Computed values

Crystal	Symmetry	Case	Theory	Remark	Result
H-terminated Ge(100)-(2×1) (one H per dimer atom)	-	band of the C-H stretch of CH2 bonded to C and N (the lower in wavenumber of 2 such; one mode per cell) at the reacting site after the step Ge-H* + Hf(NEtMe)4 → Ge-NEtMe* + HfH(NEtMe)3, supercell cross-section 1.3 nm²	r2SCAN+rVV10	the product may have lower forms	wave number (harmonic) 2886 cm-1; anharmonic frequency (Morse estimate) 2751 cm-1; harmonic wavenumber after deuteration (H → D) 2106 cm-1
hydroxylated hexagonal La2O3(0001) at a coverage of 10.0 OH per nm²	-	band of the O-H stretch of OH bonded to three La (the higher in wavenumber of 2 such; 3 modes per cell) at the reacting site before the step O-H* + MoO2Cl2 → O-MoO2Cl* + HCl, supercell cross-section 1.2 nm²	rev-vdW-DF2	such values missed their lab check in r2SCAN+rVV10; one of several forms of this termination	mean harmonic wavenumber weighted by IR intensity 3690 cm-1
Si(110) covered with hydrogen except at the reacting site	-	band of the Ge-H stretch of GeH bonded to three Si (one mode per cell) at the reacting site before the step Cl* + H* → HCl(g) (at two top atoms that face each other across a trough (Ge-Cl and Ge-H)), supercell cross-section 1.3 nm²	PBEsol	-	wave number (harmonic) 2031 cm-1
a-SiO2 surface at a coverage of 4.1 OH/nm²	-	band of the Si-O stretch of OH bonded to Si (mixed with the bend of OH bonded to Si; motion of the slab's own bonds; the higher in wavenumber of 2 such; one mode per cell) at the reacting site before the step O-H* + O-Hf(NEtMe)3* → (O)2Hf(NEtMe)2* + HNEtMe (earlier: Hf(NEtMe)4 binds at O-H and loses NEtMe as HNEtMe), supercell cross-section 1.5 nm²	PBEsol	such values missed their lab check in r2SCAN+rVV10; one small patch, and a learned potential made the glass	wave number (harmonic) 945 cm-1
clean GaN(10-10)	-	gain peak (mostly the O-H stretch of weakly hydrogen-bonded OH bonded to Ga) in the infrared difference spectrum (after less before, reacting groups only, field normal to the surface, 20 cm-1 line width) of the step H2O(g) → OH* + H* (at two bonded surface atoms (bare Ga and bare N)), supercell cross-section 1.3 nm²	r2SCAN+rVV10	the product may have lower forms	wave number (harmonic) 3751 cm-1
m-hafnia	-	hafnium vacancy neighboring silicon replacing hafnium, charge -3, C1 symmetry, local vibrational mode: the 3rd highest of 3, mainly a stretch of O-Si	r2SCAN	its lab check passed, but had no case like this; may lie within the host's longitudinal optical band	wave number within the harmonic approximation 863 cm-1; ω_harm (defect ²⁸Si → ³⁰Si) 857 cm-1; harmonic vibrational frequency with ¹⁸O substituted for ¹⁶O at an O site 1.66 Å from the defect Si atom 834 cm-1
4H-SiC	P63mc	As on Si's site next to interstitial N, 4H polytype, charge +1, C1 symmetry, local vibrational mode: the 3rd highest of 4	RPBE at r2SCAN's lattice	may lie within the host's longitudinal optical band	wave number within the harmonic approximation 992 cm-1
hydroxylated m-ZrO2(001) with 7.5 bridging OH/nm²	-	band of the O-H stretch of OH bonded to Mo and two Zr (one mode per cell) at the reacting site after the step O-H* + MoO2Cl2 → O-MoO2Cl* + HCl, supercell cross-section 1.1 nm²	PBEsol	such values missed their lab check in r2SCAN+rVV10; the product may have lower forms	wave number (harmonic) 3640 cm-1
hydrogen-terminated Si0.5Ge0.5(100) (2×1 reconstruction, one hydrogen atom at each end of every dimer)	-	band of the antisymmetric C-H stretch of CH3 bonded to N (the lower in wavenumber of 2 such; 5 modes per cell) at the reacting site after the step Si-H* + Hf(NEtMe)4 → Si-Hf(NEtMe)3* + HNEtMe, supercell cross-section 1.2 nm²	rev-vdW-DF2	one random arrangement of the alloy; the product may have lower forms	mean harmonic wavenumber weighted by IR intensity 2907 cm-1
β-Si3N4(0001) with 6.0 NH2 and 6.0 NH per nm²	-	gain peak (mostly the bend of NH bonded to two Si; the higher in wavenumber of 2 such) in the infrared difference spectrum (after less before, reacting groups only, field normal to the surface, 20 cm-1 line width) of the step N-H* + SiHCl3 → N-SiHCl2* + HCl, 1.5 nm² cell	r2SCAN+rVV10	such values missed their lab check in r2SCAN+rVV10; the product may have lower forms	wave number (harmonic) 1236 cm-1
bare Ru(0001) surface	-	band of the antisymmetric Si-Cl stretch of Cl bonded to Ru and Si (one mode per cell) at the reacting site after the step SiCl4 → SiCl3* + Cl*, supercell cross-section 1.0 nm²	r2SCAN+rVV10	such values missed their lab check in r2SCAN+rVV10; the product may have lower forms	wave number (harmonic) 376 cm-1
beta-gallium(III) oxide	C2/m	native oxygen interstitial neighboring silicon replacing gallium, charge -1, at a 4-fold site of Ga, C1 symmetry, local vibrational mode: the 3rd highest of 3	r2SCAN	its lab check passed, but had no case like this; the structure may be metastable in r2SCAN; may lie within the host's longitudinal optical band	wave number within the harmonic approximation 839 cm-1; ω_harm (defect ²⁸Si → ³⁰Si) 837 cm-1; harmonic frequency ω with the defect oxygen atom labeled as ¹⁸O instead of ¹⁶O 835 cm-1
a-InGaZnO4 surface at a coverage of 6.9 OH/nm²	-	band of the O-H stretch of OH bonded to In and Zr (mixed with the O-H stretch of OH bonded to Ga; one mode per cell) at the reacting site after the step O-ZrCl3* + H2O → O-ZrCl2(OH)* + HCl (earlier: ZrCl4 binds at O-H and loses Cl as HCl), supercell cross-section 1.2 nm²	rev-vdW-DF2	such values missed their lab check in r2SCAN+rVV10; one small patch, and a learned potential made the glass; other bonds also changed, which the equation doesn't show; the product may have lower forms	wave number (harmonic) 3683 cm-1
zincblende gallium(III) phosphide	-	silicon replacing gallium neighboring cadmium replacing gallium, charge 0, Cs symmetry, local vibrational mode: the 3rd highest of 3	r2SCAN	-	wave number within the harmonic approximation 446 cm-1; harmonic vibrational frequency (64-site supercell, single k-point) 448 cm-1; ω_harm (defect ²⁸Si → ³⁰Si) 438 cm-1
bare Ir(111) surface	-	band of the Ir-F stretch of F bonded to Ir (one mode per cell) at the reacting site before the step F* + H* → HF (earlier: HF dissociates at a bond to H), supercell cross-section 1.0 nm²	rev-vdW-DF2	such values missed their lab check in r2SCAN+rVV10	wave number (harmonic) 517 cm-1
cubic indium(III) phosphide	F-43m	antisite phosphorus on the indium sublattice neighboring cadmium replacing indium, charge +1, Cs symmetry, local vibrational mode: the 4th highest of 9 found about its light atoms, mostly of atoms other than the defect's P, in a phonon gap	r2SCAN	its lab check passed, but had no case like this; further local modes may be missing	wave number within the harmonic approximation 263 cm-1